{"formula": "FLaS", "sg": "No. 129", "xc": "an optimally tuned hybrid (PBE-based, with a spin-orbit correction)", "computed energy difference ΔEg between the smallest direct and fundamental band gaps using the optimally tuned (OT) hybrid [eV]": 0.00}